Simulation summary

Within DFT-PBE, a (010) film of VNi2 (about 7 Å thick) is found to have an a-axis length of 2.536 Å, a unit cell dimension b of 7.613 Å, a mean NN distance of 2.480 Å and a separation of the outermost nuclei along the surface normal of 5.343 Å.
The Na_Sr defect in strontium hexaboride (#221) (1 in 8) was studied in SCAN (remark: doubtful: it includes the strain energy of another functional's geometry), where its ΔE_sub equals 2.74 eV.
HfNbS4 (#10) was studied in rev-vdW-DF2, where its min. optical phonon freq. at Γ (imag. as negative) equals 74.94 cm⁻¹.
Na3TaNb2O9 (P-3m1) was studied in DFT-PBE, where its volumetric mass density equals 5.105 g cm⁻³, its mean NN distance equals 2.150 Å, its a-axis length equals 5.623 Å, its unit cell dimension c equals 6.887 Å, its average distance from Ta to its 6 nearest neighbors equals 1.990 Å and its average distance from Nb to its 6 nearest neighbors equals 1.987 Å.
Within DFT-PBEsol, the Te_Sb defect (next to 2 Ga and 2 In) in InGaSb2 (#1) (1 in 18) (remark: doubtful) is found to have a ΔE_sub of -0.17 eV.
a monoclinic zirconium oxide(001) slab (#14) (5.3 Å film) was studied in rigid-ion Morse (force field), where its specific surface energy equals 2.24 J m⁻². Measurements on ZrO2 (monoclinic, P21/c) find a mean surface energy of 3.4 J/m² (surface enthalpy, anhydrous surface, averaged over facets, calorimetry on nanoparticles).
a Ni2GeSi(100) slab (#31) (6.8 Å film) was studied in DFT-PBE, where its specific surface energy equals 1.58 J m⁻².
Within DFT-PBEsol, HfSnSiGeO8 (I-4m2) is found to have an enthalpy of formation of -2.47 eV atom⁻¹.
Within DFT-PBE, the neutral v_Ru defect (site 1 of 4) in WMoRu6 (#38) (under -4.5% of biaxial strain in the (11-20) plane, 32-atom cell) is found to have a D(E) averaged from about 0.4 eV below to about 0.4 eV above EF of 0.913 states/eV per atom.
CdCuF4 (#140) was studied in PBE+U, where its computed width of the largest electronic gap close to EF equals 2.725 eV and its computed energy gap between occupied and unoccupied states equals 2.725 eV.
The neutral P_i defect in Al2PAs (#8) (36-atom cell, from the pure elements) was studied in WC (remark: doubtful: it includes the strain energy of another functional's geometry), where its formation energy equals 3.39 eV.
Within DFT-r2SCAN, the Sn_Al defect (site 1 of 2) in In4Al2As5Sb (#1) (1 in 4) is found to have a computed energy gap between occupied and unoccupied states of 0.000 eV.
a RhCoPt2(010) slab (#12) (6.7 Å film) was studied in DFT-PBEsol, where its mean NN distance equals 2.539 Å, its geometric slab thickness excluding atomic radii equals 5.252 Å and its shortest interatomic contact equals 2.402 Å.
Within DFT-PBEsol, a neutral Sb-on-Al antisite (site 1 of 3) in In2Al3SbAs4 (P1) (30-atom cell, from the pure elements) (remark: doubtful: it includes the strain energy of another functional's geometry) is found to have a formation energy of 1.75 eV.
an In4AlAs5(11-20) slab (#160) (4.3 Å film) was studied in PET-OMAD-S (machine-learned potential), where its specific surface energy equals 0.49 J m⁻².
Within PBE+D3(BJ), In4GaP5 (#160) (remark: doubtful: it includes the strain energy of another functional's geometry) is found to have an enthalpy of formation of -0.25 eV atom⁻¹.